DFT results

We ran r²SCAN on vanadium silicide (VSi) [R-3m, #166] and found that its volumetric mass density is 4.48 g/cm^3, its cohesion energy is 4.67 eV/atom and its D(E<sub>F</sub>) is 0.572 per eV per atom.

We ran r²SCAN on NdNbO4 [C2/c] and found that its volumetric mass density is 6.22 g/cm^3 and its energy relative to competing phases is -94 meV per atom.

We ran rev-vdW-DF2 on scandium gallium selenide (ScGa<sub>7</sub>Se<sub>20</sub>) [Cm, #8] and found that its volumetric mass density is 4.97 g/cm^3 and its energy relative to competing phases is 44 meV per atom.

When cadmium indium aluminum oxide (CdInAlO<sub>4</sub>) [Cmcm, #63] is calculated with r²SCAN, the volumetric mass density is 6.10 g/cm^3, the energy relative to competing phases is 60 meV per atom and the cohesion energy is 4.78 eV/atom.

We ran GGA-PBEsol on platinum germanide (Pt<sub>7</sub>Ge) [Fm-3m, #225] and found that its volumetric mass density is 19.86 g/cm^3, its energy relative to competing phases is 19 meV per atom and its D(E<sub>F</sub>) is 1.16 per eV per atom.

We ran r²SCAN on tantalum niobium oxide (TaNbO<sub>4</sub>) [C2/m, #12] and found that its volumetric mass density is 6.90 g/cm^3, its energy relative to competing phases is 59 meV per atom and its cohesion energy is 7.08 eV/atom.

We ran r²SCAN on PmTiSbO<sub>6</sub> [P312, #149] and found that its volumetric mass density is 5.78 g/cm^3 and its energy relative to competing phases is 9 meV per atom.

When barium tin oxide (Ba<sub>6</sub>SnO<sub>2</sub>) [C2/m, #12] is calculated with r2SCAN+rVV10, the volumetric mass density is 4.39 g/cm^3, the energy relative to competing phases is 110 meV per atom, the cohesion energy is 3.95 eV/atom and the D(E<sub>F</sub>) is 0.38 per eV per atom.

When BaPd<sub>3</sub>Sn<sub>2</sub> intermetallic [P6mm, #183] is calculated with r²SCAN, the volumetric mass density is 8.51 g/cm^3, the energy relative to competing phases is 42 meV per atom, the cohesion energy is 4.13 eV/atom and the D(E<sub>F</sub>) is 0.40 per eV per atom.

When Cd<sub>3</sub>Se<sub>2</sub>S [Cc, #9] is calculated with r²SCAN, the volumetric mass density is 5.28 g/cm^3, the energy relative to competing phases is 4 meV per atom and the cohesion energy is 2.65 eV/atom.

We ran r2SCAN+U on FeVMoO7 [P-1] and found that its volumetric mass density is 3.63 g/cm^3 and its energy relative to competing phases is 7 meV per atom.

We ran GGA-PBEsol on Mn<sub>11</sub>Pd<sub>21</sub> intermetallic [P4/mmm, #123] and found that its volumetric mass density is 10.41 g/cm^3, its energy relative to competing phases is 13 meV per atom and its D(E<sub>F</sub>) is 0.56 per eV per atom.